DFT results

At the DFT (PBEsol) level, ErCr2Ga2 (I4/mmm) shows a net magnetic moment μ of 0.51 Bohr magnetons per atom.
At the HSE06 hybrid DFT level, GaAl2P3 (Cc) (-1% uniaxial strain along [100]) shows an effective mass of electrons of 0.33 mₑ.
At the DFT (PBEsol) level, Co4 Fe4 Ni1 Pt1 (Amm2) shows a d_max from Fe to its first coordination shell of 2.574 Å.
According to r2SCAN meta-GGA, Ag1 Lu1 Si1 (P-62m) (under +3.38% shear between [1-100] and [11-20]) has a nearest-neighbor distance averaged over all atoms of 2.708 Å, a shortest center-to-vertex distance in the Ag coordination polyhedron of 2.596 Å and a d_max from Ag to its first coordination shell of 3.293 Å.
At the DFT (PBEsol) level, ordered Mg0.375Hg0.625S (R3m) shows a volume of 24.3 Å^3/atom.
At the r2SCAN meta-GGA level, Br3 Cd3 Sb1 (Pm-3m) (-2.4% (111) biaxial strain) shows a volume of 27.9 Å^3/atom.
At the HLE17 level, Na2AuGaF6 (C2/m) (on the lattice of Ag2AuGaF6) shows an effective mass of electrons of 0.87 mₑ.
According to rVV10, C2H16B9N (P21) has a reciprocal of the direction-averaged inverse hole effective mass of 3.235 mₑ.
At the HSE06 hybrid DFT level, AuCdSb (P213) shows an average DOS within approximately ±0.4 eV of the Fermi level of 0.301 states/eV per atom.
According to MS0, ordered Mg0.5Cd0.5Se (P-4m2) (keeping the MgCdS2 lattice) has a reciprocal of the direction-averaged inverse hole effective mass of 0.455 mₑ.
According to HSEsol, RuPtCuAl (F-43m) (remark: doubtful) has a net magnetic moment μ of 0.47 Bohr magnetons per atom.
At the r²SCAN+D3(BJ) level, carbon ditelluride (Pbcn) (-1.2% (001) biaxial strain) shows a reciprocal of the direction-averaged inverse hole effective mass of 0.359 mₑ, an elastic strain energy of 0.457 meV/atom and a mean biaxial stress (tension positive) of -0.180 GPa.